Computed values

Calculations on Ge$_{3}$Se$_{2}$Te in C2/c, No. 15 with r²SCAN (remark: doubtful: the gap is so narrow that the bands may be inverted) yield a reciprocal of the direction-averaged inverse hole effective mass of 0.026 m0.